DD-RSH-CAM with spin-orbit coupling run on GaSi₃C₃N (Pm, #6) finished: calculated difference between the lowest direct and fundamental band gaps (E_dir − Eg) in DD-RSH-CAM = 0.66 eV
r²SCAN run on BaMg₂O₃ (01-12) (P-3m1, #164) finished: E_surf = 0.2 J m⁻²
the study of adsorption in the RPA (on RPBE's orbitals and structures) run on Er₂Os₂Al (112) (Immm, #71) finished: RPA site-preference energy of CO (top minus best other site) = 0.40 eV
r²SCAN run on Ca₂CoRu₃B₄ (110) (C2, #5), spin-unpolarized finished: E_surf = 1.5 J m⁻²
HSE run on pyrochlore praseodymium stannate (remark: 4f levels left out) finished: calculated Eg = 4.4 eV
r2SCAN+rVV10 run on CdIn₂Ga₂P₄Se (R3m, #160) finished: magnetization M = 0.0 μ_B/atom
an optimally tuned hybrid (PBE-based, with a spin-orbit correction) run on InS (P63/mmc) finished: offset of the lowest direct gap above the band gap, calculated with the optimally tuned hybrid = 0.00 eV
r2SCAN+rVV10 run on La₄O₄S₃ (Amm2, #38) finished: mass density = 5.45 g cm⁻³, energy relative to competing phases = 3 meV atom⁻¹, E_coh per atom = 6.60 eV per atom
r²SCAN run on LaMoN3 (C2/c), (110) surface finished: E_surf = 0.8 J m⁻²
r2SCAN+rVV10 run on TlYTe₂ (0001) (R-3m, #166), terminated at a different atomic plane (remark: may be polar) finished: E_surf = 0.7 J m⁻²
HSE run on Bi₂(SeO₃)₂(SeO₄) (C2/c, #15) finished: calculated direct gap Eg^dir = 5.11 eV
r2SCAN+rVV10 run on Tl₃TaSe₂S₂ (110) (P-42₁m, #113), against: GaAs (remark: the crystal distorts in a learned potential) finished: depth of the valence band maximum below the vacuum level in semilocal DFT = 5.55 eV, electron affinity (semilocal DFT) = 2.96 eV
r2SCAN+rVV10 run on Zr4CuO2 (Cmcm) finished: formation enthalpy = -1.7 eV per atom
B3LYP run on Au₃₁InS₁₆ (R-3m, #166) finished: magnetization M = 0.0 μ_B/atom
r²SCAN run on Rh₁₆W₇TeO₄₈ (010) (Fmmm, #69) finished: E_surf = 1.3 J m⁻²
r²SCAN run on AgRhS2 (R3m), (11-20) surface finished: E_surf = 0.8 J m⁻²